First-principles data

formula	symmetry	case	functional	remark	result
gas-phase reaction AgMe → Ag + Me	-	-	a collision-limit estimate on PBE0-D3(BJ)	not checked against measurements	upper-limit estimate of log10(k_∞ / s⁻¹) at T = 200 °C -3.2; upper-limit estimate of log10(k_∞ / s⁻¹) at T = 300 °C 0.2; upper-limit estimate of log10(k_∞ / s⁻¹) at T = 400 °C 2.5
reaction Al(N(CH3)2)(C2H5)* → Al(N(CH3)2)* + C2H5* on Al/Sc-terminated Al3Sc(111)	-	-	rev-vdW-DF2	this method puts whole depositions too far uphill	reaction energy with each species adsorbed separately 0.58 eV
iPrOH adsorbed on bare Cu2O(111)	-	coverage 0.81 per nm², intact	r2SCAN+rVV10	-	substrate deformation energy E_def,sub 0.43 eV; adsorbate preparation energy 0.06 eV; interaction energy (E_int) of the distorted fragments, adsorbate and surface -1.90 eV; non-local van der Waals contribution to the adsorption energy -0.32 eV
gas-phase reaction Zn(tBu)Cl → ZnHCl + Me2C=CH2	-	-	r2SCAN-D4//PBE0-D3(BJ)	not checked against measurements	enthalpy change of the reaction at 298 K 77.3 kJ/mol
wurtzite GaN with P on 4.17% of the anion sites	-	stress-free, Ga48P2N46 cell, single domain	GGA-PBEsol	not checked against measurements	piezoelectric modulus e33 0.72 C m⁻²; piezoelectric modulus e31 -0.39 C m⁻²; piezoelectric modulus e15 -0.27 C m⁻²; effective piezoelectric stress coefficient e31,f of a clamped film -0.56 C m⁻²
[SnCl(H2O)5]³⁺(aq) + Cl⁻(aq) ⇌ [SnCl2(H2O)4]²⁺(aq) + H2O	-	-	LC-ωPBE-D3(BJ)/SMD//B3LYP-D4 with no outer waters	the same calculation in ωB97M-V/SMD missed its lab check; the method's mean absolute error on like measurements is 8.8 log units	log10 of the stability constant at 25 °C 18.8
Si-I	-	N_Si–O_i center, charge -1, C1 symmetry, local vibrational mode: the highest of 4, an asymmetric Si-O-Si stretch	HSE06 at r2SCAN's lattice	-	harmonic frequency calculated in the 64-atom host supercell with one k-point 1098 cm-1
adsorbate-free Ru(0001)	-	C atom (bonded to H and 2 C, and to Ru of the surface; one of 4 alike) of intact adsorbed benzotriazole, coverage 0.99 per nm²	RPBE ΔSCF on r2SCAN+rVV10 geometries	its lab check passed, but had no case like this	Fermi-referenced C 1s XPS binding energy calibrated to a single measured peak 284.30 eV
gaseous CHF2	-	name: difluoromethyl radical	CCSD(T)//ωB97X-D3(BJ)	not checked against measurements	vertical IP 10.03 eV; first VDE of the corresponding monoanion 1.76 eV
solid Co(C8H7F3NO2)2 (C8H7F3NO2 has SMILES Cc1nc(C=C([O-])C(F)(F)F)oc1C)	-	molecular crystal, space group P21/c, 4 formula units per primitive cell	rev-vdW-DF2	this method missed its lab check on differences between like compounds; this functional's sublimation energies depend on the pseudopotentials	vibrationless sublimation energy Δ_subE at 0 K 140.8 kJ/mol; ΔH_sub(298 K) estimated as ΔE_static − 2RT 135.9 kJ/mol; E(unrelaxed isolated molecule) − E(crystal per molecule) 151.3 kJ/mol; ΔE_intra (crystal conformation → relaxed gas-phase conformation) -10.5 kJ/mol
CH3O overlayer on θ-CuAl2(001) with Al termination	-	1.46 nm² cell	RPBE//rev-vdW-DF2	not checked against measurements; the surface itself rearranges; at best metastable in rev-vdW-DF2	ΔE_f per adsorbate at θ = 8.9 nm⁻² (ref. CH4(g), H2O(g), H2(g)) 0.59 eV
the aqueous cleavage of the Si-Si bond of SiH2-Si on an edge of a ten-atom cage cut from silicon and capped with H, as on a (100) face (a cluster model of silicon) by water	-	3 further explicit waters, in pure water, direct path with no adduct	ωB97M-V/SMD//B3LYP-D4	this method missed its lab check	ΔG of the reactant complex vs. separated reactants (25 °C) 20.8 kJ/mol; ΔG(INT) relative to isolated reactants (bond cleaved, new group on central atom, T = 25 °C) 102.1 kJ/mol; relative Gibbs energy of TS2 (2 H transfers, 25 °C, separated reactants = 0) 105.5 kJ/mol; Gibbs free energy of the product complex relative to the separated reactants at 25 °C -26.7 kJ/mol
TaI3* → TaI2* + I* on the Al-terminated Al3Ta(110) surface	-	-	optB88-vdW//rev-vdW-DF2	the same calculation in rev-vdW-DF2 missed its lab check	activation energy from the adsorbed reactant 0.36 eV
S vacancy filled by OH in a freestanding 2H-MoS2 monolayer	-	-	HSE06 hybrid DFT	such sites, shapes and spins missed their lab check	net magnetic moment from spin at q = +1 0.0 μB; net magnetic moment from spin at q = 0 1 μB
a-InGaZnO4 model prepared by cooling at 3 K/ps	-	Zn atom (bonded to 4 O at 1.91 to 2.03 Å), defect-free, quenched sample 7	r2SCAN meta-GGA	such values missed their lab check; a learned potential made the glass	⁶⁷Zn quadrupole coupling constant (C_Q) 16.9 MHz; asymmetry parameter of the nuclear quadrupole interaction 0.51
Ga on N's site in free-standing monolayer h-BN	-	-	r2SCAN+rVV10	such values missed their lab check	E(+1/0) - E_VBM 1.08 eV; CTL (+1/0) w.r.t. vacuum -4.97 eV; E(0/-1) - E_VBM 3.90 eV; CTL (0/-1) w.r.t. vacuum -2.14 eV
Sn-substituted Pca2₁ Hf0.5Zr0.5O2, 6.25% of cation sites	-	stress-free, one quasi-random Hf15Zr15Sn2O64 cell	r2SCAN meta-GGA	-	ε_r^S (static, mean) 23.7; static dielectric constant along the long a axis at fixed strain 20.0; static dielectric constant along b at fixed strain 25.5; static dielectric constant parallel to the polarization axis c at constant strain 25.6
β-N4Si3	P63/m, #176	B_Si, charge 0, spin 1/2, about Cs symmetry, nucleus: Si with 4 N at 1.72 to 1.81 Å, 1.81 Å from the atom with the most spin, mean of 2 alike	HSE06 hybrid DFT	the isotropic part lacks core polarization	smallest-magnitude principal value of the ²⁹Si hyperfine tensor 26.7 MHz; intermediate-magnitude principal value of the ²⁹Si hyperfine tensor 27.1 MHz; ²⁹Si HF tensor principal value A_ii (largest in magnitude) 27.7 MHz
dissociative electron attachment to gas-phase CrO2Cl(NH2) yielding CrO2(NH2)⁻ + Cl	-	-	B2GP-PLYP-D3(BJ)//ωB97X-D3(BJ)	not checked against measurements; the double hybrid and the other functionals disagree	thermochemical threshold at 0 K 2.63 eV
4H-CSi	-	F_C–N_C center, 4H polytype, charge -1, spin 1/2, on the hexagonal site of C and the quasi-cubic site of C, about C1 symmetry, nucleus: Si with 3 C at 1.88 to 1.96 Å and 1 F at 2.01 Å, with the most spin	HSE06 hybrid DFT	the isotropic part lacks core polarization	²⁹Si Fermi contact term -354 MHz; ²⁹Si anisotropic HFCC A_aniso (A∥ = A_iso + 2A_aniso) -28.7 MHz
H_i defect in amorphous In-Ga-Zn oxide, cation ratio In:Ga:Zn = 1:4:1	-	174-atom sample no. 3	HISS + transition-state theory with r2SCAN prefactors	a learned potential made the glass; the activation energy is too high, to judge by measurements	activation energy of the defect's diffusivity at charge +1, 100 to 400 °C 1.38 eV; log₁₀(D₀ / cm² s⁻¹) for charge state +1, 100–400 °C -1.5
amorphous In-Zn-O with In:Zn = 2:1	-	O atom (bonded to 3 In and 1 Zn at 2.03 to 2.30 Å), defect-free, quenched sample 1	LAK on r2SCAN geometries	such values missed their lab check; a learned potential made the glass; the sign means little, as η is near 1	¹⁷O quadrupolar coupling constant C_Q 3.17 MHz
am-Al2O3 with a surface OH concentration of 7.2 per nm²	-	C atom (in C2H4O; bonded to H, O and C, and to O of the surface) of reacted MeCHO (bonded to the surface, from which H2O came loose), coverage 0.90 per nm²	HSE06 ΔSCF on r2SCAN+rVV10 geometries	one small patch, and a learned potential made the glass; the surface is metastable, as it has a lower form; other products may be lower	C 1s core-electron binding energy (CEBE) from the adsorbate-free substrate's vacuum level on a scale anchored to one measured line 292.80 eV
antipolar Pbca Hf0.5Zr0.5O2 co-doped with 3.12% Al and 3.12% Y on the cation sublattice and charge-compensated by 1.56% vacancies on the O sublattice	-	stress-free, one quasi-random Hf15Zr15AlYO63 cell	r2SCAN meta-GGA	not checked against measurements	shortest pseudocubic lattice parameter 5.031 angstrom; intermediate edge length of the pseudocubic cell 5.088 angstrom; largest of the three pseudocubic cell lengths 5.242 angstrom
gas-phase dissociation HfMe(NMe2)2⁻ → Hf(NMe2)2 + CH3⁻	-	-	ωB97M-V//ωB97X-D3(BJ)	not checked against measurements	energy of dissociation at 0 K 3.03 eV
gas-phase dissociative electron attachment e⁻ + AlMe2(SMe) → AlMe2 + SMe⁻	-	-	r2SCAN-D4//ωB97X-D3(BJ)	not checked against measurements	thermochemical threshold at 0 K 2.08 eV
wurtzite AlN	P63mc	Be migration by the vacancy mechanism, path: the lowest for long-range travel within one plane, on Al's site, paired with a vacancy of Al, charge -4	HSE06 hybrid DFT	the pair may not be bound; not checked against measurements	migration energy 2.11 eV
the gas-phase dissociative ionization e⁻ + GaMe(iPr) → GaMe + iPr⁺ + 2 e⁻	-	-	CCSD(T)//ωB97X-D3(BJ)	not checked against measurements	thermochemical threshold at 0 K 8.45 eV
amorphous InGaZnO_x (In/Ga/Zn molar ratio 2/1/1)	-	O atom (bonded to 2 In and 1 Zn; 3.44 Å from the defect) at an O vacancy holding one H (charge -1; as H on metal; the missing O was bonded to 3 In and 1 Zn; nearest metals Ga at 1.6 Å, In at 1.7 Å, In at 2.4 Å, Zn at 3.0 Å and In at 3.6 Å)	r2SCAN meta-GGA	not checked against measurements; a learned potential made the glass; metals trap two of the electrons, and in HSE06 such forms are almost never as stable as charge +1; without the cell's charged background, about 0.2 eV higher per unit of positive charge; with the core hole its sign may differ	O 1s binding energy shift in the initial-state approximation, relative to the O mean in the pristine film -0.12 eV; change in the atom's initial-state O 1s binding energy on introducing the defect -0.08 eV
bond scission of adsorbed MoF3 that gives MoF2* and F* on molybdenum (321)	-	-	RPBE//rev-vdW-DF2	this method puts whole depositions too far uphill	reaction energy with each species adsorbed separately -0.75 eV
Rh(111) surface reaction step RhCl(PF3)2(s) + AlH3(s) → Rh(PF3)2(s) + AlH3Cl(s), with (s) denoting an adsorbed surface species	-	-	harmonic transition-state theory on r2SCAN+rVV10//rev-vdW-DF2	the same calculation in rev-vdW-DF2 missed its lab check on barriers; the slab's lower magnetic state isn't used	log10 of the site-normalized forward rate constant in s⁻¹ at unit coverages, 200 °C 7.3; log10 of the site-normalized forward rate constant in s⁻¹ at unit coverages, 300 °C 8.2; log10 of the site-normalized forward rate constant in s⁻¹ at unit coverages, 400 °C 8.8; log10 of the reverse rate coefficient in s⁻¹ per surface site at 300 °C, for unit coverages of the reacting species 1.9
V_O near the a-SiO2/a-InGaZnO4 interface	-	3.3 Å into the amorphous InGaZnO4 from interface 1	r2SCAN meta-GGA	one site in one model; one charge is only metastable; includes a wider rearrangement of the stack; a lower structure may be missing; the same calculation in HSE06 missed its lab check	+2/+1 CTL referenced to the VBM of amorphous InGaZnO4 2.77 eV